r2SCAN gives SnGa₂Sc₂ in P4/mbm a real part ε_1 of the complex permittivity for 633 nm light of 4.2 and an absorptive part ε_2 of the complex permittivity for 633 nm light of 26.